Calculated properties

* SiH3 on unpassivated C54-TiSi2(001), molecular adsorption, coverage 0.64 nm⁻²: rev-vdW-DF2 (remark: not checked against measurements; the thin slab distorts; the surface is metastable, as it has a lower form) Ead (negative values indicate attraction to the surface) -2.84 eV
* the reaction CCHCHCHC(C)CHC* → CCHC(C)CHCHCC* + H* on Ru(0001) precovered with 2.0 CN per nm², 1.02 nm² cell: rev-vdW-DF2 (remark: not checked against measurements) ΔrE for separately adsorbed species 0.46 eV
* Zn and Ta co-doped wurtzite AlN (33.3% and 16.7% of cation sites, respectively), stress-free, one Al24Zn16Ta8N48 SQS, homogeneous ferroelectric reversal along the path through the layered-hexagonal nonpolar reference: r2SCAN (remark: the same calculation in r2SCAN+rVV10 missed its lab check; real films switch at far lower fields) intrinsic coercive field from the maximum slope of the switching path, forward 14.4 MV/cm, intrinsic coercive field from max. dE/dP along the path, backward switching 17.1 MV/cm
* CH3NH* → CH2NH* + H* on Mo(111): harmonic transition-state theory on rev-vdW-DF2 (remark: this method missed its lab check on barriers) log10 of the forward rate coefficient in s⁻¹ at 200 °C 6.7, log10 of the forward rate coefficient in s⁻¹ at 300 °C 7.7, log10 of the forward rate coefficient in s⁻¹ at 400 °C 8.4, log10 of the reverse rate constant in s⁻¹ at 300 °C, per site at unit coverages 5.0
* free-standing HfO2 slab (parent phase: monoclinic P21/c, orientation: (010), cation layers: 6), 3 H2O adsorbed on each surface per 26 Å² cell: HSE06 on r2SCAN+rVV10 geometries (remark: not checked against measurements; some molecules are loosely bound and turn easily; sensitive to the arrangement of H) absolute difference in E_vac between the top and bottom surfaces 0.02 eV, ΔIP vs. bare film (bulk VBM reference, mean of both surfaces) -2.56 eV
* InGaZnO4 (IGZO) (No. 10), Zn-on-Ga antisite paired with a Zn-on-Ga antisite, Ga and Zn ordered in rows, charge 0, spin 1, about C2h symmetry, nucleus: O with 3 Zn at 2.01 to 2.04 Å, with the most spin, mean of 2 alike: HSE06 oxygen-17 hyperfine interaction tensor eigenvalue closest to zero 30.6 MHz, intermediate-magnitude principal value of the ¹⁷O hyperfine tensor 35.8 MHz, largest-magnitude principal value of the ¹⁷O hyperfine tensor -147 MHz, A_iso^core(¹⁷O) 53.5 MHz
* InN (indium nitride) (No. 186), slip by 1/3[1-100] on the (0001) plane, glide set, εzz = −3% with z normal to the slip plane, energies as enthalpies at the resulting constant σzz: PBEsol on r2SCAN geometries (remark: not checked against measurements) γ_usf with in-plane atomic positions held fixed and relaxation along the plane normal 1593 mJ/m², GSFE at full slip (normal relaxation only) 100 mJ/m²
* wurtzite Al0.67Sc0.33N with Mg on 4.17% of the cation sites and O on 4.17% of the anion sites, stress-free, one quasi-random Al30Sc16Mg2N46O2 cell, single domain: PBEsol (remark: the same calculation in r2SCAN+rVV10 missed its lab check) d33 43.4 pm/V, d31 -14.9 pm/V, d15 -2.3 pm/V, piezoelectric strain coefficient d33,f of a laterally clamped film, along c 19.00 pm/V
* Si(111) slab whose topmost Si atoms each carry one H, reaction Si-H* + SiCl4 → Si-SiCl3* + HCl (ligand exchange on a hydrogen-ended surface), periodic cell with a 1.15 nm² cross section: rev-vdW-DF2//r2SCAN+rVV10 (remark: not checked against measurements) E(TS) − E(adsorbed reactants) 2.43 eV, barrier height measured from the separated reactants 2.12 eV, backward activation energy from the adsorbed product complex 1.93 eV, overall activation energy (maximum energy increase from any state to any later state, including desorption) 2.43 eV
* gas-phase reaction Fe(CO)4(PF3) → Fe(CO)4 + PF3: a collision-limit estimate on PBE0-D3(BJ) (remark: not checked against measurements; a ground state's spin is unsure) log10(k∞,max/s⁻¹) at 200 °C 3.0, log10(k∞,max/s⁻¹) at 300 °C 5.9, log10(k∞,max/s⁻¹) at 400 °C 8.0
* pristine m-ZrO2(-111), ordered monolayer of the carboxylic acid C13H26O2 (R-COOH → RCOO* + H*, R = dodecyl, H* on a surface anion), molecular coverage 4.51 nm⁻², 2 per periodic cell: rev-vdW-DF2 (remark: this kind of calculation missed its lab check; such tilts were far too large) tail tilt ⟨θ⟩ from the surface normal 42.5 degrees
* W(110) with a terrace O coverage of 3.5 nm⁻², etch step *WO2 + *O → WO3(g) (the W is an adatom, and takes O from the terrace), lateral cell area of 1.13 nm²: r2SCAN+rVV10 interatomic W-O distance in the activated complex (bond made by the reaction) 2.99 Å, W-O interatomic distance at the saddle point, shorter of two bonds the reaction breaks 1.96 Å, W-O distance at the transition state, a bond that the reaction breaks, longer of two 2.67 Å, lower bound on the imaginary-mode wavenumber of the transition state 197 cm-1